Task: estimate the GGA-PBE result for ordered LiTa0.5Nb0.5O3 (R3) (shear strain of +4.5% between the [1-100] and [11-20] directions).
Answer: hole eff. mass (directional harmonic avg.) 1.908 m_e

Q: What does DFT-LDA give for GeBi4Te7 (P-3m1) (+2% biaxial strain in the (0001) plane) (remark: doubtful: the gap is so narrow that the bands may be inverted)?
A: The hole eff. mass (directional harmonic avg.) is 0.077 m_e.

Task: estimate the RPBE result for AuBiCl4 (C2/m) (remark: doubtful).
Answer: hole eff. mass (directional harmonic avg.) 2.013 m_e

Task: estimate the GGA-PBE result for LaYAl2O6 (I-42m) (-1.2% uniaxial strain along [100]).
Answer: hole eff. mass (directional harmonic avg.) 0.999 m_e